Simulation summary

According to r2SCAN meta-GGA, the (10-11) facet of hexagonal lithium phosphide (No. 194) (terminated by Li over 2 Li) has a surface energy of 0.72 J/m².

According to r2SCAN meta-GGA, the (110) facet of tetragonal dysprosium chromate (No. 141) (terminated by 2 O over DyCr) has a surface energy of 0.83 J/m².

At the r2SCAN meta-GGA level, the (110) facet of rock salt calcium sulphide (No. 225) (terminated by CaS over CaS) shows a surface energy of 1.05 J/m².

At the r2SCAN meta-GGA level, the (001) facet of orthorhombic CoPd (No. 63) (terminated by CoPd over CoPd) shows a surface energy of 1.84 J/m².

At the r2SCAN meta-GGA level, the (10-14) facet of rhombohedral TiTaC2 (No. 166) (terminated by TiTaC2 over TiTaC2) shows a surface energy of 1.70 J/m².

At the r2SCAN meta-GGA level, the (001) facet of tetragonal beryllium sulphide (No. 136) (terminated by BeS over BeS) shows a surface energy of 0.65 J/m².

At the r2SCAN meta-GGA level, the (110) facet of orthorhombic Ca2HfO4 (No. 55) (terminated by Ca over O) shows a surface energy of 1.39 J/m².

According to r2SCAN meta-GGA, the (031) facet of triclinic La4Zr3O12 (No. 2) (terminated by La4Zr3O12 over La4Zr3O12) has a surface energy of 1.06 J/m².

According to r2SCAN meta-GGA, the (10-10) facet of hexagonal V2GaC (No. 194) (terminated by V2Ga over 2 C) has a surface energy of 3.11 J/m².

According to r2SCAN meta-GGA, the (110) facet of monoclinic HfSi2O6 (No. 15) (terminated by O over HfO) has a surface energy of 1.03 J/m².

According to r2SCAN meta-GGA, the (101) surface of RbCuO (I4/mmm) (ending in half a plane of Rb over O) has a surface energy of 0.38 J/m².

According to r2SCAN meta-GGA, the (110) facet of tetragonal Nb5Mn4P4 (No. 87) (terminated by a half layer of Nb over Nb and P) has a surface energy of 2.71 J/m².

According to r2SCAN meta-GGA, the (110) facet of orthorhombic gallium monoxide (No. 44) (terminated by O over Ga) has a surface energy of 1.06 J/m².

According to r2SCAN meta-GGA, the (001) facet of antipolar orthorhombic zirconium oxide (terminated by O over Zr) has a surface energy of 1.67 J/m². When ZrO2 (amorphous) is measured, the mean surface energy is 0.7 J/m² (surface enthalpy, derived from experimental data).

According to r2SCAN meta-GGA, the (100) facet of monoclinic YCuSe2 (No. 12) (terminated by Cu over Se) has a surface energy of 0.26 J/m².

According to r2SCAN meta-GGA, the (100) facet of orthorhombic LaFe2AsN (No. 63) (terminated by LaFe2AsN over LaFe2AsN) has a surface energy of 1.34 J/m².

According to r2SCAN+rVV10, the (100) facet of B1 yttrium monotelluride (terminated by YTe over YTe) has a surface energy of 0.46 J/m².

At the r2SCAN+rVV10 level, the (001) facet of monoclinic GeBr2F10 (No. 14) (terminated by a half layer of F over a half layer of F, Br, F, F, a half layer of F, F, Ge, F, a half layer of F and F) shows a surface energy of 0.17 J/m².

At the r2SCAN meta-GGA level, the (103) facet of tetragonal SrRu2Ge2 (No. 139) (terminated by Ru over Ge) shows a surface energy of 1.34 J/m².

At the r2SCAN meta-GGA level, the (10-11) facet of rhombohedral LaMg2Ni9 (No. 166) (terminated by a half layer of La over Ni) shows a surface energy of 1.76 J/m².

According to r2SCAN meta-GGA, the (10-12) facet of trigonal SrAg2S2 (No. 164) (terminated by S over Ag) has a surface energy of 0.45 J/m².

At the r2SCAN+rVV10 level, the (010) facet of orthorhombic Cd3Zn2TeSe4 (No. 44) (terminated by Se over Zn) shows a surface energy of 0.51 J/m².

According to r2SCAN meta-GGA, the (010) facet of triclinic silver bichromate (No. 2) (terminated by a half layer of O over O) has a surface energy of 0.22 J/m².

According to r2SCAN meta-GGA, the (11-20) facet of hexagonal Sm3MnAlS7 (No. 173) (terminated by a half layer of S over S (out of SmS2), Sm, SmS (out of SmS2), a half layer of S and Sm) has a surface energy of 0.85 J/m².